## FeRhO3 (R-3)
r2SCAN+U results
net moment per magnetic atom from an unconstrained noncollinear calculation: 0.00 μ_B

## Li7O2 (R-3m)
r2SCAN results
ΔE_f: -1.23 eV atom⁻¹